Ca2Rh3Zn (R-3m), (0001) surface; RPBE; adsorption energy of O by RPBE -0.33 eV
FeCu3Al4 (P4/mmm), (104) surface; RPBE; adsorption energy of O by RPBE -0.70 eV; adsorption energy of OH by RPBE -0.41 eV; adsorption energy of O less that of OH by RPBE -0.29 eV
Rh17S15 (Pm-3m), (100) surface; RPBE; adsorption energy of O by RPBE 1.09 eV; adsorption energy of OH by RPBE 0.08 eV; adsorption energy of O less that of OH by RPBE 1.01 eV
RbZn₁₁ (I4₁/amd); RPBE (remark: relaxed again to a volume 11% larger than its try's); adsorption energy of O by RPBE -0.03 eV; adsorption energy of CO by RPBE -0.31 eV; adsorption energy of O less that of CO by RPBE 0.28 eV